{"formula": "CNTaZr", "sg": "R3m", "case": "using the TaNbCN cell parameters", "xc": "DFT-PBEsol", "mean distance to the nearest neighbour [Å]": 2.187, "mean distance from the Zr site to its 6 nearest neighbours [Å]": 2.249}